Calculated properties

formula	symmetry	system	method	remark	result	measured
rhombohedral Hf₂CO	R3̄m	-	DFT-PBE	without LO-TO splitting	ω_max(Γ) 662 cm^-1	-
rocksalt LiBr	Fm3̄m	(001) face, film thickness 16.5 Å	DFT-r2SCAN	-	γ_surf 0.16 J/m²	-
rhombohedral Ti₂CN	R3̄m	-	DFT-PBE	-	unit cell dimension a 3.030 angstrom; lattice constant c 14.89 angstrom	-
tetragonal CrFeAs (chromium iron arsenide)	P4/nmm	-	MACE-MPA-0 (machine-learned potential)	-	G_Hill 51.49 GPa; Hill-averaged Young's modulus 138.1 GPa; C11 184.9 GPa; C12 116.4 GPa; C13 124.7 GPa; C33 200.7 GPa	-
monoclinic W₃MoSi₈ (tungsten molybdenum silicide)	P2/m	neutral tungsten vacancy (site 1 of 2), supercell size: 24 atoms, reference: pure elements	DFT-PBE	-	ΔE_f 3.11 eV	-
tetragonal WO3	P4/ncc	(100) surface, 7.9 Å film	DFT-PBE	-	electron affinity (EA) 6.73 eV	WO3 (P21/c): electron affinity = 6.4 eV
cubic In₄SbP₃	P4̄3m	-	DFT-r2SCAN	-	atomic volume 27.9 Å^3/atom	-
tetragonal RuNiSi₂ (ruthenium nickel silicide)	P4/mmm	(110) face, film thickness 4.1 Å	DFT-PBE	-	density of states within about 0.2 eV of the Fermi energy 0.449 states/eV per atom	-
alpha-MoSi₂	I4/mmm	-	DFT-PBEsol	-	density of states within about 0.2 eV of the Fermi energy 0.087 states/eV per atom	-
hcp Tb	P63/mmc	-	DFT-PBE	not the ground state	unit cell dimension a 3.600 angstrom; lattice constant c 5.784 angstrom; volumetric mass density 8.132 g/cm³; average nearest-neighbor distance 3.561 angstrom; shortest nearest-neighbor distance 3.561 angstrom	a = 3.6, c = 5.69 Å (hexagonal), density = 8229 kg/m³ (293 K)
tetragonal Si₈C₅Ge₃	P4̄	germanium-site antimony (site 1 of 2), site fraction 1/6	PET-MAD-S 1.6 (machine-learned potential)	-	substitution energy 1.44 eV	-
Ba2Zr2N3F3	P-4m2	neutral N vacancy (6-fold site), 30-atom cell, from the pure elements	SevenNet-0 (machine-learned potential)	-	ΔE_f 4.17 eV	-
tetragonal GaAlN₂ (gallium aluminum nitride)	P4̄m2	-	DFT-PBEsol	-	unit cell dimension a 3.143 angstrom; lattice constant c 8.858 angstrom; volumetric mass density 4.735 g/cm³; average nearest-neighbor distance 1.915 angstrom; shortest nearest-neighbor distance 1.897 angstrom	-
orthorhombic Sc₃AlInN₅ (scandium aluminum indium nitride)	Imm2	-	DFT (LDA)	doubtful: it includes the strain energy of another functional's geometry	mixing enthalpy with respect to Immm Sc₃In₂N₅ and Immm Sc₃Al₂N₅ 36.20 meV per atom	-
WGe2	I4/mmm	Ta substituting for W, 20% Ta	DFT-PBEsol	-	density of states within about 0.4 eV of the Fermi energy 0.328 states/eV per atom	-
Sc3AlN4	C2/m	neutral N vacancy (next to 1 Al and 5 Sc), 32-atom cell, from the pure elements	SevenNet-l3i5 (machine-learned potential)	-	ΔE_f 3.50 eV	-
ZrMoN2	P-6m2	neutral N vacancy (next to 3 Mo and 2 Zr), 32-atom cell	DFT-PBEsol	-	average outward relaxation of the first-neighbor shell around the defect 0.079 angstrom; maximum atomic displacement in the host lattice 0.136 angstrom	-
B2Te5	I4/m	(100) surface, 7.6 Å film	PBEsol+D3(BJ)	doubtful: it includes the strain energy of another functional's geometry	γ_surf 0.55 J/m²	-
trigonal AgAlS₂ (silver aluminum sulfide)	P3m1	sulfur-site phosphorus (6-fold site), doped with 25% phosphorus	DFT-PBEsol	-	unit cell dimension a 3.466 angstrom; lattice constant c 6.850 angstrom; mean dopant-site bond length (CN = 6) 2.563 angstrom; ΔV/V (per-atom volumes) -0.553 %	-
rhombohedral CoNi intermetallic	R3̄m	neutral cobalt vacancy, supercell of 32 atoms, under nickel-rich conditions	DFT-r2SCAN	-	ΔE_f 1.65 eV	-
Mo2SeTe3	P3m1	under -2.25% of biaxial strain in the (0001) plane	DFT (LDA)	-	calculated largest gap near E_F 0.443 eV; calculated occupied-unoccupied gap 0.443 eV	-
monoclinic Ag₃In₂BiO₆ (silver indium bismuth oxide)	C2/m	(010) face, film thickness 5.1 Å	DFT-r2SCAN	-	ionization potential (IP) 4.91 eV	-
monoclinic ZrGeO₄	C2/m	-	DFT-PBEsol	-	ΔE_f -2.52 eV per atom	-
MgSiO₃	-	(001)-oriented film, thickness: approx. 7 Å	DFT-PBE	-	unit cell dimension a 4.978 angstrom; b 6.976 angstrom; average nearest-neighbor distance 1.822 angstrom; z_max − z_min of the atomic positions 6.546 angstrom	-